formula  space group  method  result
orthorhombic FrYCdS3  Cmcm  r2SCAN+rVV10  average Bader volume of Fr 41.3 Å³; average Bader volume of Y 14.6 Å³; average Bader volume of Cd 18.6 Å³; average Bader volume of S 32.9 Å³
PbCe2Si2S8  Cc  r²SCAN  ΔEf -1.45 eV atom⁻¹